| formula | symmetry | system | theory | remark | result |
|---|---|---|---|---|---|
| BeCu2BrCl3 | No. 8 | - | DFT (r2SCAN) | - | E_form -1.0 eV per atom |
| Mg2AuAl3 | No. 166 | - | DFT-PBEsol | - | wavenumber of the lowest-lying optical phonon at the Brillouin zone centre (negative if imaginary) 64.71 1/cm |
| Ba4SrAu2O8 | No. 139 | - | DFT-PBEsol | - | cell volume per atom 17 Å3/atom |
| Ag2Au3Zn | No. 123 | fixed Ag2Pd3Zn cell | DFT (r2SCAN) | - | wavenumber of the lowest-lying optical phonon at the Brillouin zone centre (negative if imaginary) 64.22 1/cm |
| ZrTi5O2 | No. 44 | - | r²SCAN+D3(BJ)-ATM | doubtful: the cells may differ in a second way, such as a distortion that only some of them made, so their differences needn't come from the stated change | cell volume per atom 14 Å3/atom |
| TiVW | No. 129 | - | DFT-PBEsol | - | cell volume per atom 15 Å3/atom |
| MgPbHg2S4 | No. 121 | - | DFT-PBEsol | - | hole conductivity effective mass (directional harmonic mean) 0.771 m_e; Hill shear modulus 6.45 GPa; Young's modulus E in the Hill approximation 18.57 GPa; C11 64.31 GPa; C12 51.25 GPa |
| CsRbInGaO4 | No. 82 | - | DFT (r2SCAN) | - | mean electronic dielectric constant ε_∞ 3.314; n_∞ (orientational average) 1.820; extraordinary minus ordinary refractive index -0.030 |